With BEEF-vdW, on RPBE's structures, we obtain for the (10-14) surface of TaZrC2 (R-3m, rhombohedral) an adsorption energy ΔE_H calculated with the BEEF-vdW functional of 0.04 eV.